Calculated properties

chalcopyrite AGS (space group I-42d); DFT (LDA); K_0 78 GPa; vs experiment: bulk modulus 67 GPa (chalcopyrite)
AgCdSbS4 (space group C2), C2 order; MACE-MPA-0 (machine-learned potential) (remark: doubtful: it relaxed to a cell whose proportions differ from the given one's by over 8%); G_H 6.40 GPa; E_VRH 16.67 GPa; highest Γ-point phonon frequency of the simulation cell 347.5 cm⁻¹; E − E(I-4 ordering) 153.9 meV/atom; Poisson's ratio from the Hill-averaged bulk and shear moduli 0.302; longitudinal sound speed in the polycrystalline material 2.324 km/s
NiVO4 (space group P2/c); mBEEF; electronic density of states near the Fermi level (within about 0.4 eV) 0.272 states/eV per atom; spin polarisation of the electronic states near the Fermi level 90.65 %; largest single-site spin moment (m_max) 0.939 μB
ZrRh6Al (space group P4/mmm), +1% biaxial strain in the (001) plane; DFT (r2SCAN); electronic density of states near the Fermi level (within about 0.2 eV) 0.736 states/eV per atom; strain energy 2.391 meV/atom; mean in-plane normal stress in the tension-positive convention 2.759 GPa
Ti3Ni2Cu (space group P-3m1); r²SCAN+rVV10 (remark: doubtful: it includes the strain energy of another functional's geometry); enthalpy of formation -0.25 eV per atom
SrPO3 (space group I4/mmm); DFT (r2SCAN); volume per atom 10.9 Å3/atom
PbCdSnSe3 (space group Imm2); PET-OMat-S (machine-learned potential); enthalpy of formation -0.49 eV per atom
VHf2SSe5 (space group Cm); DFT (LDA) (remark: doubtful: it includes the strain energy of another functional's geometry); enthalpy of formation -1.11 eV per atom
Cd5ZnS3Te3 (space group Cm); DFT (r2SCAN); volume per atom 28.8 Å3/atom
CsRb2AsO4 (space group I-42m), on the lattice of CsK2AsO4; r²SCANh; computed E_g (direct) 5.159 eV
MnGeF4 (space group R-3m); r²SCANh; computed VBM–CBM gap 4.67 eV
Np2Pt2In (space group P4/mbm); DFT (LDA) (remark: not the ground state); enthalpy of formation -0.17 eV per atom
MnAuCoGe (space group F-43m); DFT (LDA); volume per atom 13.5 Å3/atom
CBr2Se4 (space group Pna2_1); HSE06+D3; computed VBM–CBM gap 2.47 eV
CoRhAl (space group F-43m); SOGGA; volume per atom 15.0 Å3/atom
CoCu5Al (space group I4mm); PET-OMat-S (machine-learned potential); enthalpy of formation 0.01 eV per atom